wurtzite GaN (P63mc), Pd on Ga's site, neutral, 3 unpaired electrons, 1e20 defects/cm³, averaged over directions / HSE06 (partly with r2SCAN force constants) + T-matrix and Boltzmann transport (remark: the same calculation in r2SCAN missed its lab check; leaves out scattering by the defect's spin or reorientation) / LTC at 300 K with a 20 nm boundary MFP 17.1 W m⁻¹ K⁻¹ / LTC at 300 K with a 100 nm boundary MFP 37.2 W m⁻¹ K⁻¹ / LTC at 300 K with a 1000 nm boundary MFP 70.4 W m⁻¹ K⁻¹
amorphous indium gallium zinc oxide with an atomic ratio of In:Ga:Zn = 2:1:3, Zn atom (bonded to 4 O; 3.95 Å from the defect) at an O vacancy (charge +2; the missing O was bonded to 1 In, 1 Ga and 2 Zn; nearest metals Zn at 2.1 Å, Zn at 2.3 Å, In at 2.4 Å, Ga at 2.4 Å and Zn at 3.3 Å) / r2SCAN meta-GGA (remark: such values missed their lab check; a learned potential made the glass) / ⁶⁷Zn NMR quadrupolar coupling parameter C_Q 21.4 MHz / electric field gradient asymmetry parameter 0.32
baddeleyite-type hafnium oxide, hafnium-site technetium, q = 0, S = 3/2, approximately C1 symmetry / PBEsol on HSE06 geometries / integrated spin density summed over all Hf sites 0.08 electrons / integrated spin density summed over all O sites 0.65 electrons / integrated spin density summed over all Tc sites 2.27 electrons
hydroxylated (101) face of α-cristobalite SiO₂ with 4.9 OH nm⁻² present as single silanols, gain peak (mostly the O-H stretch of OH bonded to Si) in the infrared difference spectrum (after less before, reacting groups only, field normal to the surface, 20 cm-1 line width) of the step O-HfBr3* + NH3 → O-HfBr2(NH2)* + HBr (earlier: HfBr4 binds at O-H and loses Br as HBr), A_cell = 1.6 nm² / r2SCAN+rVV10 (remark: such values missed their lab check in r2SCAN+rVV10; the product may have lower forms) / harmonic vibrational wavenumber ν̃ 3828 1/cm
gas-phase ligand exchange NiCl2 + SiH3N(CH3)2 → Ni(N(CH3)2)Cl + SiH3Cl / ωB97X-D3(BJ) / distance between the newly bonded Ni and N atoms in the first product 1.77 Å / Mayer bond order (MBO) of the newly formed Ni–N bond in the first product 1.07 / Hirshfeld charge of Ni in the first product 0.34 e / length of the newly formed Si–Cl bond in the second product 2.05 Å / Mayer bond index for the Si-Cl bond formed in the second product 1.13 / charge on the silicon centre in the second product by Hirshfeld partitioning 0.34 e
homogeneous gas-phase protolytic reaction between In(CH₃O)F₂ and CH₃OH producing In(CH₃O)₂F and HF / ωB97M-V//ωB97X-D3(BJ) / heat of reaction ΔH at 298 K 28.1 kJ/mol / reaction Gibbs energy ΔrG at 100 °C and 1 bar 37.7 kJ/mol / reaction Gibbs energy ΔrG at 200 °C and 1 bar 40.9 kJ/mol / reaction Gibbs energy ΔrG at 300 °C and 1 bar 44.0 kJ/mol / reaction Gibbs energy ΔrG at 400 °C and 1 bar 47.1 kJ/mol
reaction Ni(PF₃)₄ (gas) + 1/2 (AlCl₃)2 (gas) + 3/2 H₂ (gas) → NiAl (solid) + 4 PF₃ (gas) + 3 HCl (gas) / RPBE//rev-vdW-DF2 (remark: this method missed its lab check, putting depositions too far uphill) / ΔrG at 200 °C, pi = 1 bar for every gas 0.24 eV / ΔrG at 300 °C, pi = 1 bar for every gas -0.39 eV
gas-phase reaction MoCp2 + Si(OH)(CH3)(OSiH3)2 → MoH(OSi(CH3)(OSiH3)2)Cp2, second reactant: a molecular model of a silanol beside a methyl; surface modeled: a low-k organosilicate / transition-state theory with Eckart tunneling on PW6B95-D3(BJ)//ωB97X-D3(BJ) (remark: not checked against measurements; needs a change of spin, so may be far slower; another path, which needs no crossing of spins, may set the rate) / singlet-channel log₁₀[k∞(100 °C)/(cm³ molecule⁻¹ s⁻¹)] -18.7 / singlet-channel log₁₀[k∞(200 °C)/(cm³ molecule⁻¹ s⁻¹)] -18.5 / singlet-channel log₁₀[k∞(300 °C)/(cm³ molecule⁻¹ s⁻¹)] -18.3 / singlet-channel log₁₀[k∞(400 °C)/(cm³ molecule⁻¹ s⁻¹)] -18.1
(0001)-oriented β-Si₃N₄ with 6.0 F per nm² and 6.0 NH per nm², C atom (bonded to 3 H and Al; one of 2 alike) of intact adsorbed AlMe2Cl, coverage = 0.67/nm2 / r2SCAN ΔSCF on r2SCAN+rVV10 geometries (remark: not checked against measurements) / C 1s core-electron binding energy shift (ΔCEBE) relative to C attached to 3 H and Al in an isolated (CH3)2AlCl molecule -1.42 eV / initial-state part of the C 1s binding-energy shift relative to C bonded to 3 H and Al in gas-phase AlMe2Cl -0.62 eV / screening (final-state) component of the C 1s XPS shift relative to C bonded to 3 H and Al in free Me2AlCl molecules -0.80 eV
amorphous In-Zn oxide (In:Zn = 1:2), In atom (bonded to 6 O; 3.20 Å from the defect) at interstitial H (charge -1; as H on metal; nearest metals In at 1.9 Å, Zn at 2.0 Å, In at 2.2 Å, In at 3.2 Å and In at 3.2 Å) / LAK on r2SCAN geometries (remark: such values missed their lab check, which had only other elements; a learned potential made the glass; usually not the lowest form at this charge; the sign means little, as η is near 1) / ¹¹⁵In quadrupole coupling C_Q (eQV_zz/h) 198 MHz
SiH₃CH₃* splitting into CH₃* and SiH₃* on the (112) facet of tetragonal MoSi₂, Si-terminated, with 16.9 Si per nm² preadsorbed, lateral cell area: 1.24 nm² / rev-vdW-DF2 (remark: this method missed its lab check on clean surfaces' barriers; the layer has a lower arrangement that the search missed; the surface itself rearranges; counts from the reactant's rearranged layer; the top may be too high, as its layer is in a higher form than the reactant's) / ETS − E(gas-phase reactant) 1.09 eV
alpha-Al2O3 (R-3c), Ag on Al's site, charge +1, spin 1/2, about C1 symmetry, nucleus: Al with 6 O at 1.82 to 1.99 Å, 2.85 Å from the atom with the most spin / PBEsol on HSE06 geometries (remark: the isotropic part lacks core polarization) / a_iso(²⁷Al) -6.54 MHz / axial part b of the aluminum-27 hyperfine interaction (A∥ = A_iso + 2b) 0.41 MHz
Pca2₁ ZrO₂, (011) film, ε_biax = +1%, homogeneous ferroelectric switching, oxygen-crossing path, Pbcm intermediate structure / r2SCAN meta-GGA (remark: the same calculation in r2SCAN+rVV10 missed its lab check; real films switch at far lower fields) / ideal coercive field from the steepest point of the switching energy profile, forward 14.4 MV/cm / intrinsic coercive field from the maximum slope of the switching path, backward 14.4 MV/cm
H₃PO₄ + Cd(OH)(SeH)(H₂O)₂ = P(O)(OH)₂(OCd(OH)(H₂O)₂) + SeH₂ (aqueous, forward reaction), 1 molar in pure water, molecules treated as undissociated, explicit solvent omitted / r2SCAN-D4/SMD//B3LYP-D4 (remark: checked against only a few measurements) / reaction Gibbs energy ΔrG at 25 °C 9.0 kJ/mol
cubic ZnS (F-43m) with Br at 3.12% of the S positions and a dopant density of 8.0 × 10²⁰ /cm³, periodically repeated neutral dopants, lattice constants fixed at the undoped r2SCAN values, no SOC / r2SCAN meta-GGA (remark: the same calculation in HSE06 missed its lab check) / ΔEBM (pristine host, rigid-band model, equal electron density) 1.116 eV / rigid-band conductivity effective mass of the pure host at the same free-electron density 0.455 m0 / unscreened plasma energy of the undoped host in the rigid-band approximation at the same electron concentration 1.56 eV
amorphous InGaO_x (In/Ga = 3/1), O atom (neighbours Ga at 1.85 Å (which has 5 O), In at 2.05 Å (5 O), In at 2.12 Å (5 O); 2.39 Å from the defect) at an O vacancy (charge +2; the missing O was bonded to 3 In and 1 Ga; nearest metals In at 2.2 Å, Ga at 2.2 Å, In at 2.3 Å, In at 2.5 Å and In at 3.3 Å) / r2SCAN meta-GGA (remark: such values missed their lab check; a learned potential made the glass; the structure isn't a minimum in HSE06) / NQCC C_Q for ¹⁷O 4.42 MHz / electric field gradient asymmetry parameter 0.23